- Ba2GeP2 (space group P21/c), Ag substituting for Ge, 1 in 8: HSE06 calculated largest eigenvalue gap in the neighborhood of the Fermi level 0.845 eV, calculated HOMO-LUMO energy gap ΔEHL 0.000 eV
- rhombohedral Co1 Ru4(0001) slab (space group R-3m, #166), 10.6 Å thick: PBEsol ⟨dNN⟩ 2.572 Å, film thickness (nucleus to nucleus) 8.292 Å, minimum distance between any two atoms 2.572 Å
- monoclinic Mo2 Nb1 S2 Se4 (space group Cm, #8), two-dimensional (2D) nanosheet, 2 layers thick: OFR2 calculated VBM–CBM gap 0.00 eV
- Hf3IrAu2Al3 (space group P-62m): PET-OMAD-S (machine-learned potential) C44 86.58 GPa, Poisson's ratio (Voigt–Reuss–Hill average) 0.313, longitudinal acoustic velocity (polycrystalline average) 4.260 km s⁻¹, transverse sound velocity vt of the polycrystalline aggregate 2.222 km s⁻¹, Debye temperature (elastic) 285.0 K
- tetragonal Pt3 Rh1 Si4 Sr2 (space group P-4m2, #115), Eu_{Sr}, sublattice concentration 1/8: HSE06 density of states within about 0.4 eV of the Fermi energy 0.358 states/eV per atom, spin polarisation near the Fermi level 2.21 %, total spin moment per cell 7.107 μB, highest spin magnetic moment among all atomic sites 6.901 μB
- trigonal Pt2 Se6 Zr1 (space group P-3m1, #164), vanadium incorporated on the zirconium sublattice, sublattice concentration 1/4: rev-vdW-DF2 substitution energy E_sub 2.42 eV
- monoclinic Al4 Ge1 N6 Zn1 (space group Cm, #8): r²SCANh calculated largest eigenvalue gap in the neighborhood of the Fermi level 4.245 eV, calculated HOMO-LUMO energy gap ΔEHL 4.245 eV
- GeSi8C (space group Imm2): r²SCAN+SOC density of states within about 0.4 eV of the Fermi energy 0.043 states/eV per atom
- tetragonal Co3 Ga2(110) slab (space group P4/mmm, #123), 7.9 Å thick: PBEsol ⟨dNN⟩ 2.393 Å, film thickness (nucleus to nucleus) 6.400 Å, minimum distance between any two atoms 2.298 Å
- trigonal Ir1 Pd1 Rh1 (space group P-3m1, #164): PET-OMat-S (machine-learned potential) bulk modulus B 233 GPa
- cubic Cu1 Hf1 Ir1 Sc1(110) slab (space group F-43m, #216), 11.4 Å thick: vdW-DF3-opt2 density of states within about 0.2 eV of the Fermi energy 0.736 states/eV per atom
- trigonal Hf3 Pd1 Sb2 Zr3 (space group P31m, #157), v_{Hf}⁰, pure-element reservoirs, 27-atom supercell: PET-OMAD-S (machine-learned potential) formation energy 2.15 eV